Formula & Space group & Case & Functional & Remark & Result \\
\hline
H interstitial near the amorphous La$_{2}$O$_{3}$/amorphous SiO$_{2}$ interface & - & 1.6 Å into the amorphous La2O3 from interface 2, bonded to 1 La + 1 O at charge +1, bonded to 3 La at charge -1 & HSE06 & one site in one model & net spin moment (charge state -1) 0.00 μB; length of the H atom's shortest bond, to La (charge state -1) 2.329 Å; intrinsic atomic orbital (IAO) charge of the H atom (charge state -1) -0.30 e \\
CuAl$_{2}$ (110) surface & I4/mcm & C16 structure, 16.9 Å slab, relaxed in the 1×1 cell, cut between atomic planes 1.35 Å apart, with 1 Al per cell outermost on one side and 2 Al per cell on the other, on the side cut with 2 Al per cell outermost, for the outermost Al atom & r2SCAN & - & outward displacement from the bulk site -0.04 Å; lateral displacement from the bulk site 0.01 Å; Bader charge 0.40 e; shortest Al-Cu distance 2.561 Å \\
loss of one Cl atom from adsorbed RhCl(CO)$_{2}$ to the Rh(211) surface, leaving Rh(CO)$_{2}$* and Cl*, at a CH$_{3}$ precoverage of 7.5 per nm² & - & 1.07 nm² cell & harmonic transition-state theory on RPBE//rev-vdW-DF2 & the barrier may be too high, as the path starts above the reactants' lowest state; the saddle has no imaginary mode on a rigid slab; may be too fast, as any rise to the separated fragments isn't counted & log10 of the reaction probability per collision from the gas (300 °C, if the layer doesn't block it) -18.0 \\
amorphous multicomponent oxide with In, Ga and Zn cations in a mole ratio of 3:1:1 & - & O atom (neighbours Ga at 1.93 Å (which has 5 O), Zn at 2.08 Å (5 O), In at 2.18 Å (6 O), In at 2.34 Å (6 O)), defect-free, quenched sample 7, 1 eV broadening, energy scale calibrated to ZnO's measured peak & LAK with a full core hole on r2SCAN geometries & such values missed their lab check; a learned potential made the glass & peak energy of the O K-edge absorption (5th of 5 peaks) 545.4 eV \\
H-Si(100) surface (2×1, 1 H on each dimer atom) & - & etch step (*Si)2(*SiH)SiH + HCl(g) → (*Si)2SiHCl + *SiH2 (HCl breaking the Si-Si dimer bond; biaxially strained by +2%), 1.23 nm² cell & RPBE//r2SCAN+rVV10 & r2SCAN+rVV10 missed its lab check on barriers & activation barrier (from the adsorbed state) 1.44 eV \\
TMS-functionalized amorphous SiO$_{2}$ with 2.1 O-TMS groups/nm² and 2.1 OH groups/nm² & - & etch step (*O)3Si(OSi(CH3)3) + HF(g) + HF(g) → (*O)2SiF(OSi(CH3)3) + *OH + HF(g) (HF breaking the Si-O back bond, with a second HF as the proton's relay), at the Si that starts bonded to O at 1.60, O at 1.60, O at 1.66 and O at 1.66 Å, whose 1.66 Å bond breaks, 1.45 nm² cell & r2SCAN+rVV10 & this method missed its lab check on barriers; one patch of a glass that a learned potential made; one site of one small amorphous model; the reference surface relaxed to a lower form & activation barrier (from the adsorbed state) 0.82 eV; transition-state energy (relative to the separated reactants) -0.17 eV; reverse barrier (from the adsorbed products) 1.33 eV \\
OsAl & Pm$\bar{3}$m & unsupported (110) film with a thickness of 2.97 nm, made, 14 atomic layers, 300 K, current along [001] & PBEsol on rescaled r2SCAN geometries & not checked against measurements & ballistic conductance per width 45.3 G₀/nm; ballistic conductance per cross-sectional area 1.18 ×10¹⁵ S/m²; ratio to the bulk's ballistic conductance per area 0.936; ratio to the bulk's conductivity (at the same constant relaxation time) 0.782 \\
bare GaN(10-10) & - & surface Ga atom (bonded to 3 N, and to F of the adsorbate; 0.2 Å above the adsorbate-free surface's top heavy atom; one of 3 alike) beside reacted NF3 (split into N2 (with N from the slab, on Ga) and 3 × F (on Ga)), coverage 1.01 per nm² & HSE06 ΔSCF on r2SCAN+rVV10 geometries & its lab check passed, but had no case like this; its calibration, in a metal, may not carry over; other products may be lower & core-level Ga 2p3/2 binding energy (from the vacuum level of the adsorbate-free surface, calibrated to one measured line) 1122.43 eV \\
zircon-type ZrSiO$_{4}$ & - & yttrium-phosphorus pair (YZr–PSi), in its lowest form at each charge & DD-r2SCAN & not checked against measurements & transition level above valence band (+1/0) 0.69 eV; pressure coefficient of the transition level's height above the valence band (+1/0) -10 meV/GPa; pressure coefficient of the transition level's depth below the conduction band (+1/0) 37 meV/GPa \\
H$_{3}$PO$_{4}$ attack on the Si-O bond of Si(OH)$_{2}$-O in the Si(OH)$_{2}$O(SiH$_{2}$O)$_{4}$ ring, a cluster model of SiO$_{2}$, in water with H$_{3}$O⁺ present & - & 3 further explicit waters, etchant at 1 mol/L, its parts already together, associative path & LC-ωPBE-D3(BJ)/SMD//B3LYP-D4 & this method missed its lab check & Gibbs energy of the reactant complex relative to the separated reactants (25 °C) 23.1 kJ/mol; Gibbs energy of the first transition state relative to the separated reactants (Si-O forms, 25 °C) 62.6 kJ/mol; Gibbs energy of the first intermediate relative to the separated reactants (adduct, 25 °C) 46.9 kJ/mol; Gibbs energy of the second transition state relative to the separated reactants (H transfer, 25 °C) 54.7 kJ/mol; Gibbs energy of the second intermediate relative to the separated reactants (adduct, 25 °C) 55.6 kJ/mol; Gibbs energy of the product complex relative to the separated reactants (25 °C) 33.4 kJ/mol \\
4H-SiC & P63mc & C on Si's site next to F on C's site, on the hexagonal site of Si and the quasi-cubic site of C, net spin 0 μB at charge +1 and 1 μB at charge 0 & DD-r2SCAN & may be a broken-symmetry spin state & transition level above valence band (+1/0) 2.14 eV; transition level below conduction band (+1/0) 1.36 eV \\
2×1-reconstructed clean Ge(001) & - & reaction GeH3CH3(g) → GeH2CH3* + H* (dissociative adsorption) at neighbouring atoms of two dimers in one row (bare Ge and bare Ge), 2.56 nm² cell & r2SCAN+rVV10 & - & length of the new Ge-Ge bond in the product 2.42 Å; length of the new H-Ge bond in the product 1.55 Å \\